Calculated properties

Q: What does r2SCAN-D4//ωB97X-D3(BJ) give for the gas-phase reaction of Ru(CH2CHCHCH2)(CO)2 with Si2H6 giving the oxidative-addition product Ru(CH2CHCHCH2)(SiH3)2(CO)2 (remark: the same calculation in ωB97M-V missed its lab check on transition metals' reaction enthalpies; the bond is only partly broken in the product)?
A: The enthalpy change from reactants to products at 298 K is -129.1 kJ mol⁻¹.

Q: What does optB88-vdW//PBE0-D3(BJ) give for the gas-phase reaction CH3NHCH2CH2N(CH3)CH3 → CH3NHCHCH2 + HN(CH3)2 (remark: not checked against measurements)?
A: The molar enthalpy of reaction at 298 K is 37.0 kJ mol⁻¹.

Q: What does ωB97M-V//ωB97X-D3(BJ) give for the reaction of Ga(C2H5)3 with CH3OH to form Ga(C2H5)2(CH3O) and C2H6 in the gas phase?
A: The enthalpy change from reactants to products at 298 K is -92.5 kJ mol⁻¹, the molar Gibbs energy change on reaction at 100 °C and a pressure of 1 bar is -89.7 kJ mol⁻¹, the molar Gibbs energy change on reaction at 200 °C and a pressure of 1 bar is -88.8 kJ mol⁻¹, the molar Gibbs energy change on reaction at 300 °C and a pressure of 1 bar is -87.8 kJ mol⁻¹ and the molar Gibbs energy change on reaction at 400 °C and a pressure of 1 bar is -86.7 kJ mol⁻¹.

Q: What does ωB97M-V//ωB97X-D3(BJ) give for the gas-phase silylation SnCl4 + SiH4 → Sn(SiH3)Cl3 + HCl (remark: not checked against measurements)?
A: The enthalpy change from reactants to products at 298 K is 32.5 kJ mol⁻¹, the molar Gibbs energy change on reaction at 100 °C and a pressure of 1 bar is 25.1 kJ mol⁻¹, the molar Gibbs energy change on reaction at 200 °C and a pressure of 1 bar is 23.5 kJ mol⁻¹, the molar Gibbs energy change on reaction at 300 °C and a pressure of 1 bar is 21.8 kJ mol⁻¹ and the molar Gibbs energy change on reaction at 400 °C and a pressure of 1 bar is 20.1 kJ mol⁻¹.

Task: estimate the PBE0-D3(BJ)//ωB97X-D3(BJ) result for the abstraction reaction TaI5 + SiH3 → TaI4 + SiH3I in the gas phase (remark: the same calculation in ωB97M-V missed its lab check on transition metals' reaction enthalpies; strong spin-orbit coupling is left out).
Answer: enthalpy change from reactants to products at 298 K -125.0 kJ mol⁻¹

Task: estimate the r2SCAN-D4//PBE0-D3(BJ) result for the gas-phase reaction SiMe3(NEt2) + HF → SiMe3F + HNEt2 (remark: not checked against measurements).
Answer: reaction enthalpy change, ΔH_rxn (298 K) -106.2 kJ mol⁻¹

Task: estimate the PW6B95-D3(BJ)//ωB97X-D3(BJ) result for the gas-phase abstraction NbH3Cp2 + OH → NbH2Cp2 + H2O (remark: the same calculation in ωB97M-V missed its lab check on transition metals' reaction enthalpies).
Answer: enthalpy change from reactants to products at 298 K -233.0 kJ mol⁻¹

Q: What does r2SCAN+rVV10//PBE0-D3(BJ) give for the gas-phase reaction CoCp(CO)2 → Co(CO)2 + Cp (remark: not checked against measurements)?
A: The molar enthalpy of reaction at 298 K is 375.6 kJ mol⁻¹.